DFT results

MACE-MPA-0 (machine-learned potential) run on LaY3O (space group P4/mmm, no. 123) finished: enthalpy of formation = -1.2 eV atom⁻¹
PBEsol run on B8As7P (space group P3m1) finished: enthalpy of formation = -0.1 eV atom⁻¹
optB88-vdW run on Sn3TeSe8 (space group R-3m, no. 166) (remark: doubtful: it includes the strain energy of another functional's geometry) finished: enthalpy of formation = -0.2 eV atom⁻¹
r²SCAN run on Cu2GaZn3 (space group P-4m2) finished: enthalpy of formation = 0.0 eV atom⁻¹